Computed values

Task: estimate the ωB97X-D3(BJ) result for gaseous FeCp(SiH3)(CO)2⁻ (doublet, anion of: dicarbonyl(cyclopentadienyl)(silyl)iron).
Answer: minimum C-Fe-Si angle 84 deg, widest angle at iron between Fe–C and Fe–Si bonds 88 deg and θ(Cp-Fe-Si) 120 deg